Task: estimate the r2SCAN+rVV10 result for Cd2SeTe2Zn (Cmc21) (remark: no self-trapped carrier was found).
Answer: hole self-trapping energy 0.00 eV

Task: estimate the r²SCAN result for HoKS2 (R-3m) (remark: no self-trapped carrier was found).
Answer: hole self-trapping energy 0.00 eV

Q: What does r²SCAN give for BiNaO2 (C2/c) (remark: no self-trapped carrier was found)?
A: The hole self-trapping energy is 0.00 eV.

Task: estimate the r2SCAN+rVV10 result for HgMgSe2 (P-4m2) (remark: no self-trapped carrier was found).
Answer: hole self-trapping energy 0.00 eV

Task: estimate the r²SCAN result for Ga2TeS2 (Cc) (remark: no self-trapped carrier was found).
Answer: hole self-trapping energy 0.00 eV

Q: What does r2SCAN+rVV10 give for AlGaN2 (P3m1) (remark: no self-trapped carrier was found)?
A: The hole self-trapping energy is 0.00 eV.

Q: What does r²SCAN give for Sc2TiO5 (Cmcm)?
A: The hole self-trapping energy is 0.581 eV and the depth of the self-trapped hole's level is 1.92 eV.

Q: What does r²SCAN give for BeMgP4Sn2 (I-4) (remark: no self-trapped carrier was found)?
A: The hole self-trapping energy is 0.00 eV.

Q: What does r²SCAN give for elpasolite Cs2NaYF6 (Fm-3m)?
A: The hole self-trapping energy is 1.714 eV and the depth of the self-trapped hole's level is 4.59 eV.

Q: What does r2SCAN+rVV10 give for CdMgS4Zn2 (I-42m) (remark: no self-trapped carrier was found)?
A: The hole self-trapping energy is 0.00 eV.

Task: estimate the r²SCAN result for La3CdAlS7 (P63) (remark: no self-trapped carrier was found).
Answer: hole self-trapping energy 0.00 eV

Q: What does r2SCAN+rVV10 give for Mg6SSe5 (C2/m) (remark: no self-trapped carrier was found)?
A: The hole self-trapping energy is 0.00 eV.

Task: estimate the r²SCAN result for ZrSnO4 (P2/c).
Answer: hole self-trapping energy 0.73 eV, depth of the self-trapped hole's level 1.95 eV and depth of the level of a hole self-trapped on O 1.95 eV

Task: estimate the r²SCAN result for brownmillerite In2O5Sr2 (Ima2) (remark: no self-trapped carrier was found).
Answer: hole self-trapping energy 0.00 eV

Q: What does r²SCAN give for Cd2GeN4Si (I-4) (remark: no self-trapped carrier was found)?
A: The hole self-trapping energy is 0.00 eV.

Task: estimate the r²SCAN result for AsGaSZn (Pmn21) (remark: no self-trapped carrier was found).
Answer: hole self-trapping energy 0.00 eV

Task: estimate the r²SCAN result for As2CuGa3Te2 (P-4m2) (remark: no self-trapped carrier was found).
Answer: hole self-trapping energy 0.00 eV

Q: What does r²SCAN give for Sc3AlO6 (Ia-3)?
A: The hole self-trapping energy is 0.483 eV and the depth of the self-trapped hole's level is 1.57 eV.

Task: estimate the r2SCAN+rVV10 result for Ge2N3Na (Cmc21).
Answer: hole self-trapping energy 0.41 eV and depth of the self-trapped hole's level 1.18 eV

Task: estimate the r²SCAN result for Al2AsP (P-4m2) (remark: no self-trapped carrier was found).
Answer: hole self-trapping energy 0.00 eV

Q: What does r²SCAN give for cubic boron monophosphide (remark: no self-trapped carrier was found)?
A: The hole self-trapping energy is 0.00 eV.

Q: What does r²SCAN give for Ba4Zr3TiO12 (Im-3m)?
A: The hole self-trapping energy is 0.541 eV and the depth of the self-trapped hole's level is 1.59 eV.

Task: estimate the r²SCAN result for As2Mg4O9 (P21/c).
Answer: hole self-trapping energy 0.81 eV and depth of the self-trapped hole's level 2.38 eV

Task: estimate the r²SCAN result for CuIn5Te8 (C2) (remark: no self-trapped carrier was found).
Answer: hole self-trapping energy 0.00 eV